crystal & space group & system & theory & remark & result \\
\hline
a-InGaZnO4 (cooling rate 270 K/ps) & - & O atom (neighbours Ga at 1.77 Å (which has 4 O), Ga at 1.86 Å (4 O), In at 2.10 Å (5 O); 3.3 Å from the defect) at an O vacancy (charge +2; the missing O was bonded to 1 In and 2 Ga; nearest metals Ga at 2.1 Å, In at 2.2 Å, Ga at 2.4 Å, Zn at 3.0 Å and Ga at 3.0 Å) & r2SCAN with half a core hole & such values missed their lab check; a learned potential made the glass; includes a lasting rearrangement of the glass & ΔE_onset (O K-edge XAS, relative to the same atom without the defect) -0.15 eV; centre-of-gravity shift of the O K-edge absorption spectrum with respect to the same atom in the defect-free cell -0.06 eV \\
parallel bilayer of WSi2N4 midway between AbBcBbA BcCaCcB and AbBcBbA CaAbAaC stacking & - & site order bottom to top, uppercase = anion, symmetric double-gate doping, Tel = 300 K, fixed ions & DFT (LDA) & not checked against measurements & electronic free energy relative to AbBcBbA BcCaCcB stacking with 3×10¹³ electrons per cm² 9.84 meV per unit cell \\
solid C2H8Br2Si2 (SMILES Br[SiH2]CC[SiH2]Br) & - & molecular crystal, orthorhombic, Pbca, Z = 4 & r2SCAN+rVV10//rev-vdW-DF2 & the same calculation in rev-vdW-DF2 missed its lab check on differences between like compounds; melting and decomposition are ignored & log10 of the vapor pressure in Pa at -25 °C -0.6; log10 of the vapor pressure in Pa at 25 °C 2.2; log10 of the vapor pressure in Pa at 75 °C 4.1; T_subl at p_sat = 1 Torr 297 K \\
amorphous Al2O3 with a surface OH density of 7.2 nm⁻² & - & Si atom (in Br3Si; bonded to 3 Br, and to O of the surface) of reacted SiBr4 (split into Br3HOSi (with OH from the slab, with no bond to the surface) and Br (on Al)), coverage 0.90 × 10¹⁴ cm⁻² & r2SCAN+rVV10 & one small patch, and a learned potential made the glass; the surface is metastable, as it has a lower form; other products may be lower & shortest Si–Br bond length 2.19 Å; longest Si–Br bond 2.23 Å; length of the Si-O bond to the substrate 1.59 Å; height along the surface normal, measured from the adsorbate-free slab's topmost heavy atom 1.0 Å \\
bare hexagonal La2O3(0001) surface & - & surface O atom (bonded to H and 3 La; 0.4 Å above the adsorbate-free surface's top heavy atom) beside reacted acetic acid (split into C2H3O2 (on La) and H (on O)), coverage 0.83 × 10¹⁴ cm⁻² & r2SCAN on r2SCAN+rVV10 geometries & other products may be lower; a little less sure, as it converged slowly & Bader charge of O with the core hole (hole charge included) -0.84 e \\
a (110) superlattice of rutile TiO2 and SnO2 & - & 3 and 1 cation planes in turn, stress-free, space group P1, the ideal rutile cell's axes a ≤ b, single domain at 0 K and fixed strain & r2SCAN+rVV10 with PBEsol's Born charges and ε∞ & this method missed its lab check; the rutile cell can't hold a distortion that may lower it; the cell is polar, so this may be a frozen ferroelectric's response; undoped rutile TiO2 comes out much too soft & minimum principal static relative permittivity 40.0; middle eigenvalue of the static dielectric tensor 43.9; static relative permittivity εr (maximum principal value) 570 \\
2H-WS2 & P63/mmc & interstitial Ni, with the pure elements as reservoirs & DFT-HSE06 & a lower state may be missing; a hybrid suits this metal reservoir poorly; not checked against measurements & defect formation enthalpy with the Fermi energy at midgap 0.76 eV; favored charge state for the Fermi level at the gap center 0.00 e; defect formation energy at the valence band maximum (q = +1) 0.34 eV; defect formation energy at the valence band maximum (q = 0) 0.76 eV \\
elementary step AlH3F* → AlH2F* + H* at the Al/Rh-terminated (110) surface of RhAl & - & - & r2SCAN+rVV10//rev-vdW-DF2 & this method puts whole depositions too far uphill & reaction energy with each species adsorbed separately -0.40 eV \\
the gas-phase dissociative ionization e⁻ + Ru(acac)(cod) → Ru(acac)⁺ + cod + 2 e⁻ & - & acac: acetylacetonato, cod: 1,5-cyclooctadiene & PBE0-D3(BJ)//ωB97X-D3(BJ) & not checked against measurements & Eth (thermochemical, 0 K) 10.35 eV \\
aqueous-phase reaction of HF with the cyclic silicon nitride cluster Si(NH2)2NH(SiH2NH) that breaks the Si–N bond of Si(NH2)2-NH & - & associative pathway, 3 additional explicit waters, etchant concentration 1 mol/L & ωB97M-V/C-PCM//B3LYP-D4 & this method missed its lab check & G(product complex) − G(separated reactants) at 25 °C -141.4 kJ mol⁻¹ \\
the reaction SiCl3N(CH3)2* → SiCl2N(CH3)2* + Cl* on Si-terminated tetragonal WSi2(112) & - & - & RPBE//rev-vdW-DF2 & not checked against measurements & reaction energy with each species adsorbed separately -1.34 eV \\
the gas-phase dissociative electron attachment e⁻ + SiH2(OiPr) → SiH(OiPr)⁻ + H & - & - & ωB97M-V//ωB97X-D3(BJ) & not checked against measurements & Eth (thermochemical, 0 K) 1.89 eV \\
the gas-phase dissociative electron attachment e⁻ + NiCl2(cod) → NiCl(cod) + Cl⁻ & - & cod: 1,5-cyclooctadiene & r2SCAN-D4//ωB97X-D3(BJ) & not checked against measurements & Eth (thermochemical, 0 K) -0.91 eV \\
LaPtAl & Pnma & r²SCAN geometry, b < a < c setting & DFT-PBEsol & - & ρ₀λ product along a (constant mean free path approximation) 23.9 ×10⁻¹⁶ Ω m²; ρλ along the b axis at constant λ 26.1 ×10⁻¹⁶ Ω m²; resistivity–mean free path product for transport along c, constant-λ approximation 37.1 ×10⁻¹⁶ Ω m²; ρλ (constant λ, from direction-averaged σ) 28.0 ×10⁻¹⁶ Ω m² \\
the reaction Ti(Cp)* → Ti(cyclo[CCHCHCHCH])* + H* on Si/Ti-terminated C54-TiSi2(131) (axes a < b < c) & - & - & optB88-vdW//rev-vdW-DF2 & the same calculation in rev-vdW-DF2 missed its lab check & ETS − EIS, with the adsorbed reactant as initial state 0.97 eV \\
amorphous In-Zn oxide (In:Zn = 1:3) & - & O atom (of those within 4 Å) whose 1s level changes most at interstitial H (charge -1) & HSE06 ΔSCF on r2SCAN geometries & not checked against measurements; a learned potential made the glass; some sites include a lasting rearrangement of the glass; most sites probably have a lower form & 1σ scatter in ΔEB(O 1s) over 16 sites 0.41 eV \\
BH on Mo(111) & - & A = 1.2 nm² & r2SCAN+rVV10//rev-vdW-DF2 & - & average formation energy per adsorbed species at 20.0 per square nanometre, relative to BH3 and H2 in the gas phase -1.86 eV; average formation energy per adsorbed species at 22.5 per square nanometre, relative to BH3 and H2 in the gas phase -1.74 eV \\
the gas-phase ion-pair formation e⁻ + SiCl(NMe2) → SiCl⁺ + NMe2⁻ + e⁻ & - & - & ωB97M-V//ωB97X-D3(BJ) & not checked against measurements & Eth (thermochemical, 0 K) 10.73 eV \\
OH-terminated m-ZrO2(-111) (4.5 bridging OH nm⁻²) & - & surface O atom (bonded to 3 Zr, and to C of the adsorbate; 0.9 Å below the adsorbate-free surface's top heavy atom) beside intact adsorbed HCOOH, coverage 0.75 × 10¹⁴ cm⁻² & PBEsol ΔSCF on r2SCAN+rVV10 geometries & its lab check passed, but had no case like this; at best metastable, as a reacted form is lower; a bond of the surface opens & O 1s XPS binding energy referred to the vacuum level of the surface before adsorption and calibrated to a single measured peak 536.32 eV; O 1s chemical shift referenced to the substrate's own O 1s line 1.49 eV \\
amorphous In-Ga-Zn oxide (In:Ga:Zn = 1:3:6) & - & O atom (neighbours Zn at 1.85 Å (which has 3 O), Zn at 1.97 Å (5 O), In at 2.08 Å (4 O); 2.81 Å from the defect) at an O vacancy holding one H (charge +1; as H on metal; the missing O was bonded to 1 In, 1 Ga and 2 Zn; nearest metals Ga at 1.9 Å, Zn at 2.0 Å, Zn at 2.4 Å, In at 2.8 Å and Zn at 3.6 Å) & LAK on r2SCAN geometries & such values missed their lab check; a learned potential made the glass & ¹⁷O QCC (C_Q) 5.43 MHz; ηQ 0.27 \\
the gas-phase dissociation NbOCl3 → NbCl3 + O & - & - & r2SCAN-D4//ωB97X-D3(BJ) & not checked against measurements & bond dissociation energy at 0 K 7.67 eV \\
(3-aminopropyl)triethoxysilane adsorbed on amorphous Si3N4 with 4.3 NH2 and 4.3 NH per nm² & - & coverage 0.43 per nm², intact & rev-vdW-DF2//r2SCAN+rVV10 & not checked against measurements; one small patch, and a learned potential made the glass; the surface is metastable, as it has a lower form; a bond of the surface opens & ΔE_ads (negative means binding) -1.11 eV \\
aqueous conversion of [RuO2(H2O)4]²⁺ (octahedral, triplet) to [RuO2(H2O)4]²⁺ (octahedral, singlet) & - & - & r2SCAN-D4/SMD//B3LYP-D4 with no outer waters & not checked against measurements & ΔG° at 25 °C 16.1 kJ mol⁻¹ \\
gaseous TaMe5⁺ & - & doublet, rearranged, cation of: pentamethyltantalum & ωB97X-D3(BJ) & - & minimum interatomic separation between Ta and C 2.072 Å \\
elementary step CHC* → C2* + H* at the Al/Co-terminated (110) surface of CoAl & - & - & harmonic transition-state theory on r2SCAN+rVV10//rev-vdW-DF2 & the same calculation in rev-vdW-DF2 missed its lab check on barriers; the program warned about an electronic state; the slab's lower magnetic state isn't used & log10 of the reverse rate constant in s⁻¹ at 300 °C, per site at unit coverages 4.2 \\
gaseous AlMe2(SMe) & - & name: (methanethiolato)dimethylaluminium & PBE0-D3(BJ)//ωB97X-D3(BJ) & not checked against measurements & VIE 8.92 eV; IP_ad 8.45 eV; EA_adiab 0.22 eV; anion vertical electron detachment energy (VEDE) 1.06 eV \\
the gas-phase reaction Mg(OiPr)2 + NH3 → Mg(NH2)(OiPr) + iPrOH & - & - & CCSD(T)//PBE0-D3(BJ) & not checked against measurements; the saddle lies below the separated products; the reactants first form a complex; the barrier from the reactants' complex may be much higher & Δ‡H (one step, 298 K, from separated reactants) -35.0 kJ mol⁻¹ \\
beta-Ga2O3 & C2/m & vacancy of Ga, charge +1, spin 1, on the Ga site with 4 O at a mean 1.84 Å, about C1 symmetry, nucleus: O with 2 Ga at 1.97 to 1.99 Å, with the most spin & DD-PBE0 on HSE06 geometries & a lower, rearranged state exists; the state is in doubt & isotropic ¹⁷O hyperfine constant A_iso -23.7 MHz; axial component of the ¹⁷O hyperfine tensor, (A∥ − A_iso)/2 -68.2 MHz; nuclear quadrupole coupling constant of ¹⁷O -14.9 MHz; site spin magnetisation (Voronoi-cell integration) 0.944 electrons \\
amorphous In-Zn oxide (In:Zn = 2:1) & - & O atom (bonded to 2 In and 2 Zn; to 3 In and 1 Zn without the defect; 3.01 Å from the defect) at an O vacancy holding one H (charge -1; as H on metal; the missing O was bonded to 3 In and 1 Zn; nearest metals In at 1.8 Å, In at 2.0 Å, Zn at 2.1 Å, In at 3.2 Å and In at 3.4 Å) & DFT-r2SCAN & not checked against measurements; a learned potential made the glass; it may ionize in a larger cell; metals trap two of the electrons, and in HSE06 such forms are almost never as stable as charge +1; includes a lasting rearrangement of the glass; without the cell's charged background, about 0.2 eV higher per unit of positive charge; with the core hole its sign may differ & initial-state O 1s core-level shift (CLS) from the mean O binding energy in the defect-free film -0.08 eV; ΔEB(O 1s, initial state) with respect to the same site in the defect-free cell 0.01 eV \\
two-atom system of uncharged Cr and Ta in free space & - & lowest state identified, spin-unrestricted SCF & scalar-relativistic ωB97M-V & unlike r2SCAN's & 2M_S at R = 0.4 Å 1 \\
the gas-phase ion-pair formation e⁻ + RhClBr → RhBr⁺ + Cl⁻ + e⁻ & - & - & r2SCAN-D4//ωB97X-D3(BJ) & not checked against measurements & Eth (thermochemical, 0 K) 8.39 eV \\
the gas-phase dissociative ionization e⁻ + GeCl2(NCMe) → GeCl(NCMe)⁺ + Cl + 2 e⁻ & - & NCMe: acetonitrile & PBE0-D3(BJ)//ωB97X-D3(BJ) & not checked against measurements & Eth (thermochemical, 0 K) 10.04 eV \\